First-principles data

According to r2SCAN meta-GGA, cubic CaCu4In (F-43m, #216) has a formation energy per atom of -0.18 eV/atom.
At the r2SCAN meta-GGA level, orthorhombic Al4Au2Ba (Pnma, #62) shows a formation energy per atom of -0.55 eV/atom.
At the r2SCAN meta-GGA level, Pd(PO4)(OH) (P-1) shows a formation energy per atom of -1.37 eV/atom.
According to r2SCAN+rVV10, monoclinic BiGeLa4Te2 (P2/m, #10) has a formation energy per atom of -1.55 eV/atom.
According to r2SCAN+rVV10, monoclinic Na2Y(CO3)2(OH) (C2/c, #15) has a formation energy per atom of -2.18 eV/atom.
According to r2SCAN meta-GGA, hexagonal CaCdSn (P-62m, #189) has a formation energy per atom of -0.58 eV/atom.
At the r2SCAN+U+rVV10 level, triclinic Br8K2TlW (P-1, #2) shows a formation energy per atom of -1.05 eV/atom.
At the r2SCAN meta-GGA level, CaAg2Al (Pnma) shows a formation energy per atom of -0.29 eV/atom.
According to r2SCAN meta-GGA, hexagonal BaIn2Sn2Sr (P63/mmc, #194) has a formation energy per atom of -0.65 eV/atom.
According to r2SCAN meta-GGA, orthorhombic Ca3Ga2Pt2 (Pbcm, #57) has a formation energy per atom of -0.94 eV/atom.
At the r2SCAN meta-GGA level, tetragonal BNi5Sn (P4/mmm, #123) shows a formation energy per atom of -0.14 eV/atom.
According to r2SCAN meta-GGA, tetragonal ScZn4Zr5 (P4/mmm, #123) has a formation energy per atom of -0.23 eV/atom.